DFT results

rooseveltite (BiAsO4)
functional: r²SCAN
static dielectric constant: 42.4

ordered Cd0.5Zn0.5Se0.5S0.5 (space group P3m1, #156), calculated at 300 K
functional: r²SCAN
phonon frequency below which 50% of the heat is carried for a grain size of 100 nm: 46 cm^-1
phonon frequency below which 90% of the heat is carried for a grain size of 100 nm: 103 cm^-1